Computed values

[DFT (r2SCAN)] SrRh2GaSn (P4/nmm, #129): energy of formation = -0.71 eV per atom
[DFT (r2SCAN)] Sr4Au7Sn9 (P-4m2, #115): mean Bader basin volume (Sr) = 20.7 Å³, mean Bader basin volume (Au) = 28.8 Å³, mean Bader basin volume (Sn) = 25.6 Å³